Task: estimate the hybrid DFT (HSE06) result for a Ga atom (bonded to 6 O at 1.89 to 2.12 Å; 1.9 Å into the β-Ga2O3 from the interface) in a stack of amorphous SiO2 on β-Ga2O3(001) (remark: one small model of the interface).
Answer: Ga IAO charge (ground state) 1.13 e

Q: What does hybrid DFT (HSE06) give for a Ga atom (bonded to 5 O at 1.84 to 2.03 Å; 1.0 Å into the amorphous InGaZnO4 from the interface) in a stack of amorphous HfO2/amorphous InGaZnO4 heterostructure (remark: one small model of the interface)?
A: The Ga IAO charge (ground state) is 1.02 e.

Task: estimate the hybrid DFT (HSE06) result for a Ga atom (bonded to 4 N at 1.95 to 1.96 Å; 6.2 Å into the GaN from the interface at the Ga face (0001) of GaN) in a stack of pseudomorphic Al0.25Ga0.75N/GaN(0001) (remark: one small model of the interface; the alloy is an ordered stand-in).
Answer: Ga IAO charge (ground state) 0.85 e

Task: estimate the hybrid DFT (HSE06) result for a Ga atom (bonded to 5 O at 1.88 to 2.12 Å; 5.9 Å into the amorphous InGaZn4O7 from the interface) in a stack of amorphous Al2O3/amorphous InGaZn4O7 heterostructure (remark: one small model of the interface).
Answer: Ga IAO charge (ground state) 1.01 e